compound, space group, case, theory, remark, total spin moment per cell [μB], highest spin magnetic moment among all atomic sites [μB]
α-tin(II) sulfide, Pnma, "substitutional nickel impurity at the tin site, site fraction 1/16", GGA-PBEsol, doubtful: it relaxed to a cell whose proportions differ from the given one's by over 8%, 0.982, 0.592
Ba4SeTe3, Cmmm, "neutral tellurium vacancy defect (site 2 of 2), 32 atoms/cell", HSE, -, 2, 0.019
ilmenite-type LN, R-3, "substitutional scandium impurity at the niobium site, site fraction 1/8", r²SCAN, -, 2, 0.484
Al6As5Sb, Pm, "neutral aluminum vacancy defect (site 2 of 6), 24 atoms/cell", r²SCAN+D3(BJ), doubtful, 0.478, 0.041